Within Boltzmann equation in PET-MAD, on a structure that the potential relaxed and DFT didn't, Zn3SnSiAs4Se (Imm2, #44) (temperature: 300) is found to have a mean LTC at 300 K (phonon Boltzmann equation, machine-learned force field) of 14.25 W/(m K), a highest principal lattice thermal conductivity at 300 K from the Peierls–Boltzmann equation with a machine-learned force field of 17.05 W/(m K), a MLIP-BTE phonon thermal conductivity at 300 K, minimised over all directions of 9.16 W/(m K), a κ_ph anisotropy ratio (max/min, 300 K, MLFF + BTE) of 1.86, an isotopically pure mean κ_L at 300 K (MLIP, BTE) of 14.90 W/(m K) and a mean ratio of phonon linewidth to phonon frequency at 300 K from the Boltzmann equation with MLIP force constants of 0.79 %.
Within DFT (r2SCAN), SmNiGe3 (Cmmm) is found to have a calculated density of 7.75 g/cm^3, a signed distance to the hull of all other phases (positive above) of -4 meV/atom and a DOS at the Fermi level of 0.26 per eV per atom.